Simulation summary

solid Os(C7H10)(C6H6) (C7H10 has SMILES CC1=CCCC=C1) (molecular crystal, space group P212121, 4 formula units per primitive cell, hypothetical packing copied from the Ru analogue) was studied in rev-vdW-DF2, where its ⟨Os–C⟩ equals 2.211 Å, its shortest intermolecular d(H···H) equals 2.08 Å, its min. intermol. C-H dist. equals 2.69 Å and its shortest intermolecular d(C···C) equals 3.57 Å. Within rev-vdW-DF2, solid Os3(C5HF6N2)(CO)10H (C5HF6N2 has SMILES FC(F)(F)c1cc(C(F)(F)F)[n-]n1) (4 formula units per primitive cell of the P21/c molecular crystal) is found to have a ⟨Os–C⟩ of 1.925 Å, a ⟨Os–N⟩ of 2.145 Å, a mean Os-Os bond length of 2.906 Å, a mean bridged Os-Os distance of 2.928 Å, a min. intermol. O-C dist. of 2.99 Å and a min. intermol. F-C dist. of 3.01 Å.